Formula	Case	Theory	e²qQ/h for ⁷Li [MHz]	Voronoi atomic spin population ρ [electrons]
wurtzite GaN	Li_Ga-S_N complex, charge +1, spin 1, about Cs symmetry, nucleus: Li with 3 N at 1.88 to 2.13 Å, 1 S at 2.29 Å and 1 Ga at 2.69 Å, part of the defect, 2.12 Å from the atom with the most spin	DD-PBE0 on HSE06 geometries	0.30	0.062